Formula  Case  Theory  Remark  Zn 1s binding energy shift in the initial-state approximation, relative to the Zn mean in the pristine film [eV]  Zn 1s binding energy shift in the initial-state approximation, relative to the same atom without the defect [eV]
InGaZnO$_4$ (amorphous, low density, 5.53 g/cm³)  Zn atom (neighbours O at 1.89, 2.16, 2.19 and 2.29 Å; H at 1.63 Å; nearest metal In at 2.92 Å; 1.63 Å from the defect) at interstitial H (charge -1; as H on metal; nearest metals Zn at 1.6 Å, In at 2.0 Å, Zn at 3.2 Å, Zn at 3.3 Å and In at 3.7 Å)  r2SCAN  not checked against measurements; a learned potential made the glass; usually not the lowest form at this charge; without the cell's charged background, about 0.2 eV higher per unit of positive charge; with the core hole its sign may differ  0.32  0.09